Calculated properties

β-Si3N4(0001) slab [P63/m], 7.3 Å thick film
functional: HSE03
E_vac − E_CBM: 3.5 eV
experiment: Si3N4 (amorphous): electron affinity = 2 eV

Li2ZrRh4Bi [R-3m], silver-for-rhodium substitution (AgRh) (14-fold site), doped with 6.25% silver
functional: DFT-LDA
electronic DOS in a window of about ±0.4 eV centered on the Fermi energy: 0.364 states/eV per atom